First-principles data

[HSE06 hybrid DFT] baddeleyite-type HfO2, indium substitutional on hafnium, charge 0, spin 1/2, about C1 symmetry, nucleus: O with 3 Hf at 2.16 to 2.25 Å and 1 In at 2.22 Å, 2.62 Å from the atom with the most spin (remark: a lower, rearranged state exists): isotropic part of the ¹⁷O hyperfine tensor = -1.25 MHz, uniaxial hyperfine constant b of the oxygen-17 nucleus (A∥ = a + 2b) = -3.86 MHz, ¹⁷O C_Q = -1.22 MHz, η = 0.04, integrated spin magnetization in the atom's Voronoi volume = 0.020 electrons, site-projected net spin of p character (PAW sphere) = 0.019 electrons
[PBEsol on HSE06 geometries] α-quartz SiO2, iron at an interstitial site, charge +1, spin 3/2, about C2 symmetry, nucleus: O with 2 Si at 1.65 Å and 1 Fe at 2.11 Å, 2.11 Å from the atom with the most spin, mean of 2 alike: isotropic part of the ¹⁷O hyperfine tensor = -6.04 MHz, uniaxial hyperfine constant b of the oxygen-17 nucleus (A∥ = a + 2b) = -1.32 MHz, ¹⁷O C_Q = -4.56 MHz, integrated spin magnetization in the atom's Voronoi volume = 0.039 electrons
[r²SCAN on HSE06 geometries] alpha-Al2O3 (R-3c), Ge on Al's site next to a vacancy of Al, charge +1, spin 3/2, about C3 symmetry, nucleus: O with 4 Al at 1.84 to 2.02 Å, 2.74 Å from the atom with the most spin, mean of 3 alike (remark: a state with opposed spins is lower; the ground state is unsure; in a test radical the isotropic part was over 25% off the all-electron value): isotropic part of the ¹⁷O hyperfine tensor = -1.15 MHz, uniaxial hyperfine constant b of the oxygen-17 nucleus (A∥ = a + 2b) = -1.45 MHz